First-principles data

Formula	System	Theory	Remark	Ground-state partial charge on Cu from Bader analysis [e]	Bader charge of Cu with the core hole (hole charge included) [e]	Range of initial-state Cu 2p3/2 core-level shifts among like atoms (max − min) [eV]
Cu(111) (clean surface)	surface Cu atom (bonded to 9 Cu, and to Si of the adsorbate; level with the adsorbate-free surface's top heavy atom; Cu-Cu 2.49 to 2.58 Å, Cu-adsorbate Si 2.31 Å; one of 2 alike) beside the adsorbed product of the step SiMe3* → SiMe2* + Me* (earlier: SiMe3(NMe2) dissociates at its bond to NMe2), adsorption density 1.14 nm⁻²	r²SCAN on r²SCAN+rVV10 geometries	the product may have lower forms	-0.17	0.36	0.06